Simulation summary

amorphous ternary oxide containing gallium and zinc in a mole ratio of 2 to 1, O atom (neighbours Ga at 1.82 Å (which has 4 O), Ga at 1.84 Å (3 O), Zn at 2.03 Å (4 O); 3.14 Å from the defect) at an O vacancy holding one H (charge 0; as H on metal; the missing O was bonded to 3 Ga; nearest metals Ga at 1.6 Å, Ga at 1.9 Å, Ga at 2.1 Å, Ga at 3.6 Å and Ga at 3.6 Å) by LAK on r2SCAN geometries (remark: not checked against measurements; a learned potential made the glass; this form is never the stable one in HSE06) => isotropic ¹⁷O hyperfine constant a<sub>iso</sub> -30.9 MHz, ¹⁷O hyperfine principal value (smallest in magnitude) -21.0 MHz, oxygen-17 principal hyperfine parameter A of intermediate magnitude -21.7 MHz, principal value of A(¹⁷O) with the largest magnitude -50.1 MHz
Ru(0001), with a quarter layer of O in hcp hollows (2×2), C atom (bonded to 2 H, N and C; C-N 1.41 Å, C-C 1.52 Å) of intact adsorbed trimethyl(pyrrolidino)silane, coverage 0.99 per nm² by r2SCAN ΔSCF on r2SCAN+rVV10 geometries (remark: its lab check passed, but had no case like this) => C 1s BE (vs. E<sub>F</sub>, one-point calibration to experiment) 285.12 eV
non-crystalline InGaZnO<sub>4</sub> formed by cooling at 3 kelvin per picosecond, In atom (bonded to 6 O; 3.60 Å from the defect) at an O vacancy (charge 0; the missing O was bonded to 1 In, 1 Ga and 2 Zn; nearest metals Ga at 1.6 Å, Zn at 1.9 Å, Zn at 2.5 Å, In at 2.5 Å and Ga at 3.5 Å) by HSE06 on r2SCAN geometries (remark: such values missed their lab check, which had only other elements; a learned potential made the glass) => C_Q(¹¹⁵In) -141 MHz
an N vacancy near the interface of SiO2 on GaN(1-100), 0.6 Å into the GaN from interface 2, at a site bonded to 3 Ga + 1 Si by HISS (remark: one site in one model; a metastable level in HSE06; the defect moves or rebonds away from this site; the same calculation in HSE06 missed its lab check) => thermodynamic charge-state transition energy (+1/0) from the valence band top of GaN 3.64 eV, thermodynamic charge-state transition energy (0/-1) from the valence band top of GaN 3.67 eV
gas-phase dissociative ionization e⁻ + Mo(NtBu)F2 → Mo(NtBu)F + F⁺ + 2 e⁻ by r2SCAN-D4//ωB97X-D3(BJ) (remark: not checked against measurements) => thermodynamic threshold (T = 0 K) 22.91 eV
Hf(NMe2)4 adsorbed on β-Si3N4(0001) with 6.0 OH and 6.0 NH per nm², molecular adsorption, coverage 0.67 nm⁻² by r2SCAN+rVV10 (remark: the surface is metastable, as it has a lower form; at best metastable, as a reacted form is lower in r2SCAN+rVV10) => surface deformation energy 0.52 eV, distortion energy of the adsorbate, E<sub>dist</sub>,ads 0.20 eV, ΔE<sub>int</sub> of the deformed adsorbate and slab -1.76 eV, E<sub>c</sub>^nl contribution to E<sub>ads</sub> -0.66 eV
second transition state in the aqueous cleavage of the Si-Si bond of SiH2-SiH2 in the ring SiH2(SiH2)3 (a cluster model of amorphous silicon) by HF, 3 further explicit waters, etchant at 1 mol/L, associative path; at this point: Si-Si breaks by B3LYP-D4/C-PCM => length of the Si–Si bond to the leaving group 2.659 Å, imaginary frequency magnitude 48 cm^-1
Ag by r2SCAN + spin-orbit coupling (remark: not checked against measurements) => S<sub>F</sub>, summed over both spins 35.9 Å⁻², v<sub>F</sub> (Fermi-surface average) 15.1 ×10⁵ m/s, electronic density of states at the Fermi energy, N(E<sub>F</sub>) 0.259 states/(eV atom)